Simulation summary

When the etch step *RuO3 + *F → RuO3F(g) (the Ru is an adatom, and takes F from the terrace) on Ru(10-10) with 4.4 F per nm² on its terrace (0.92 nm² cell) is calculated with r2SCAN+rVV10 (remark: its electronic state is in doubt; r2SCAN+rVV10's magnetism here may be an artefact; the saddle may be that of another motion), the interatomic Ru-F distance in the activated complex (bond made by the reaction) is 3.21 angstrom, the r‡(Ru-F), shorter of two cleaved bonds is 2.72 angstrom, the Ru-F distance at the transition state, a bond that the reaction breaks, longer of two is 3.17 angstrom and the lower limit of the imaginary vibrational frequency at the transition state is 101 cm⁻¹.